First-principles data

* product complex of the gas-phase ligand exchange PtH(MeCp)(CH3)2 + AlH3 → PtH2(MeCp)(CH3) + AlH2(CH3), singlet: ωB97X-D3(BJ) entropy minus the summed entropies of the isolated reactants, all at 1 bar and 298 K -157.7 J/(mol K), Pt–Al bond length (additional bond between the reactants) 2.80 angstrom, Mayer bond order of the extra platinum–aluminum bond connecting the two reactant fragments 0.31, Hirshfeld partial charge summed over the first reactant's atoms 0.12 e
* the reactant complex of the gas-phase oxidative addition RhH(CO)3 + H2S → RhH2(SH)(CO)3, singlet: ωB97X-D3(BJ) entropy minus the summed entropies of the isolated reactants, all at 1 bar and 298 K -141.7 J/(mol K), Hirshfeld partial charge summed over the first reactant's atoms -0.15 e
* product complex of the gas-phase ligand exchange TiH2CpCl + SiH4 → TiH3Cp + SiH3Cl, singlet: ωB97X-D3(BJ) entropy minus the summed entropies of the isolated reactants, all at 1 bar and 298 K -152.9 J/(mol K), Ti–Si bond length (additional bond between the reactants) 2.45 angstrom, Mayer bond order of the extra titanium–silicon bond connecting the two reactant fragments 0.56, Ti–H bond length for the shorter additional bond between the two reactants 1.96 angstrom, Mayer bond order of the shorter additional Ti-H bond between the two reactants 0.24, d(Ti–H) of the longer extra bond linking the two reactants 1.99 angstrom
* product complex for the gas-phase ligand-exchange reaction Hf(CH3O)(CH3)3 + Al(CH3)3 → Hf(CH3)4 + Al(CH3O)(CH3)2, singlet: ωB97X-D3(BJ) entropy minus the summed entropies of the isolated reactants, all at 1 bar and 298 K -205.0 J/(mol K), C–Al bond length (additional bond between the reactants) 2.05 angstrom, Mayer bond order of the extra carbon–aluminum bond connecting the two reactant fragments 0.76, Hirshfeld partial charge summed over the first reactant's atoms 0.19 e
* reactant complex of the gas-phase reaction Mo(MeCp)(CO)(NO) + Si(OH)(CH3)(OSiH3)2 → MoH(OSi(CH3)(OSiH3)2)(MeCp)(CO)(NO), singlet; second reactant: a molecular model of a silanol beside a methyl; surface modeled: a low-k organosilicate: ωB97X-D3(BJ) entropy minus the summed entropies of the isolated reactants, all at 1 bar and 298 K -225.0 J/(mol K), Mo–Si bond length (additional bond between the reactants) 2.49 angstrom, Mayer bond order of the extra molybdenum–silicon bond connecting the two reactant fragments 0.76, Mo–H bond length (additional bond between the reactants) 1.72 angstrom, Mayer bond order of the extra molybdenum–hydrogen bond connecting the two reactant fragments 0.61, Hirshfeld partial charge summed over the first reactant's atoms 0.19 e
* an intermediate of the gas-phase ligand exchange TaH2Br3 + AlH3 → TaH3Br2 + AlH2Br, singlet, with both the old and the new bonds: ωB97X-D3(BJ) entropy minus the summed entropies of the isolated reactants, all at 1 bar and 298 K -143.5 J/(mol K), Ta–Al bond length (additional bond between the reactants) 2.96 angstrom, Mayer bond order of the extra tantalum–aluminum bond connecting the two reactant fragments 0.30, Hirshfeld partial charge summed over the first reactant's atoms 0.08 e
* the reactant complex of the gas-phase protolysis MoHCp2I + HI → MoCp2I2 + H2, singlet: ωB97X-D3(BJ) entropy minus the summed entropies of the isolated reactants, all at 1 bar and 298 K -137.9 J/(mol K), Hirshfeld partial charge summed over the first reactant's atoms 0.04 e
* product complex of the gas-phase silylation Cu(iPr-amd) + Si2Cl6 → Cu(SiCl3) + SiCl3N(C(CH3)(NCH(CH3)2))(CH(CH3)2), singlet; iPr-amd: N,N'-diisopropylacetamidinate: ωB97X-D3(BJ) entropy minus the summed entropies of the isolated reactants, all at 1 bar and 298 K -199.6 J/(mol K), Cu–Cl bond length (additional bond between the reactants) 2.26 angstrom, Mayer bond order of the extra copper–chlorine bond connecting the two reactant fragments 0.51, C–Si bond length (additional bond between the reactants) 2.30 angstrom, Mayer bond order of the extra carbon–silicon bond connecting the two reactant fragments 0.14, Hirshfeld partial charge summed over the first reactant's atoms 0.40 e
* product complex of the gas-phase protolysis Pt(CH3)3Cp + HBr → Pt(CH3)3Br + CpH, singlet: ωB97X-D3(BJ) entropy minus the summed entropies of the isolated reactants, all at 1 bar and 298 K -149.8 J/(mol K), Hirshfeld partial charge summed over the first reactant's atoms 0.33 e
* prereaction complex for gas-phase formation of W(NH2)2Br3 and HBr from W(NH2)Br4 and NH3 by protonolysis, doublet: ωB97X-D3(BJ) entropy minus the summed entropies of the isolated reactants, all at 1 bar and 298 K -146.9 J/(mol K), Hirshfeld partial charge summed over the first reactant's atoms -0.24 e, total spin population on the atoms of the first reactant 0.98
* reactant complex of the gas-phase abstraction Ir(EtCp)(CO)2 + OH → Ir(cyclo[C(CH2CH2)CHCHCHCH])(CO)2 + H2O, doublet: ωB97X-D3(BJ) entropy minus the summed entropies of the isolated reactants, all at 1 bar and 298 K -132.9 J/(mol K), Ir–O bond length (additional bond between the reactants) 2.36 angstrom, Mayer bond order of the extra iridium–oxygen bond connecting the two reactant fragments 0.48, Hirshfeld partial charge summed over the first reactant's atoms 0.31 e, total spin population on the atoms of the first reactant 0.59
* product complex of the gas-phase ligand exchange Sc(N(CH3)2)3 + Zn(C2H5)2 → Sc(N(CH3)2)2(C2H5) + Zn(N(CH3)2)(C2H5), singlet: ωB97X-D3(BJ) entropy minus the summed entropies of the isolated reactants, all at 1 bar and 298 K -189.8 J/(mol K), Sc–C bond length (additional bond between the reactants) 2.73 angstrom, Mayer bond order of the extra scandium–carbon bond connecting the two reactant fragments 0.17, N–Zn bond length (additional bond between the reactants) 2.05 angstrom, Mayer bond order of the extra nitrogen–zinc bond connecting the two reactant fragments 0.44, Hirshfeld partial charge summed over the first reactant's atoms 0.01 e
* reactant complex of the gas-phase reaction HfCp2Cl2 + Si(NH2)4 → Hf(NH2)Cp2Cl + SiCl(NH2)3, singlet; second reactant: a molecular model of an amino group; surface modeled: silicon nitride: ωB97X-D3(BJ) entropy minus the summed entropies of the isolated reactants, all at 1 bar and 298 K -183.3 J/(mol K), Hirshfeld partial charge summed over the first reactant's atoms -0.12 e
* product complex of the gas-phase reaction Ru(cyclo[CHCHCHCHN])(EtCp) + Si(O)(OSiH3)3 → Ru(cyclo[C(CHCH3)CHCHCHCH])(cyclo[CHCHCHCHN]) + Si(OH)(OSiH3)3, doublet; second reactant: a molecular model of a non-bridging oxygen, which is an Si-O radical; surface modeled: silica: ωB97X-D3(BJ) entropy minus the summed entropies of the isolated reactants, all at 1 bar and 298 K -213.3 J/(mol K), Hirshfeld partial charge summed over the first reactant's atoms 0.29 e, total spin population on the atoms of the first reactant 0.99